Computed values

| crystal | system | functional | remark | result |
|---|---|---|---|---|
| gaseous Ga(C6H15Sb)(tBu)3 (C6H15Sb has SMILES C[CH2][Sb]([CH2]C)[CH2]C) | from the crystal with space group P21/c, 4 formula units per primitive cell | rev-vdW-DF2 | - | electric dipole moment 4.16 D; Ga-C bond length (avg.) 2.056 angstrom; Ga-Sb bond length (avg.) 2.874 angstrom |
| RuH(PF2)2(PF3)2(ads) on Ru(0001) | - | rev-vdW-DF2 | a bond is so stretched that an adsorbate may be little more than its pieces; some starts fell apart, so it may be short-lived | Bader charge on the adsorbate (net) -0.45 e; work function change upon adsorption at one adsorbate per 1.59 nm² 0.39 eV; highest harmonic vibrational frequency of the adsorbate 1343 cm^-1 |
| the reaction SiHCl2* → SiHCl* + Cl* on Cu(111) | - | harmonic transition-state theory on RPBE//rev-vdW-DF2 | - | log10 of the forward rate constant in s⁻¹ at 200 °C 8.4; log10 of the forward rate constant in s⁻¹ at 300 °C 9.2; log10 of the forward rate constant in s⁻¹ at 400 °C 9.8; log10 of the reverse rate constant in s⁻¹ at 300 °C, per site at unit coverages 10.4 |
| Si4O5N2/Si(001) stack | Si atom (bonded to 1 O at 1.60 Å and 3 N at 1.69 to 1.89 Å; 0.0 Å from the defect's centre; 1.4 Å into the amorphous Si4O5N2 from the interface) at a Si dangling bond (backed by two N and one O) (charge +1; 1.4 Å into the amorphous Si4O5N2 from the interface) in a stack | HSE06 ΔSCF | atoms' shifts narrowly missed their lab check; one small model of the interface; the frozen core made Si's shifts 12% too large in test molecules | ΔBE (Si 2p, same atom, with defect minus without) 1.47 eV |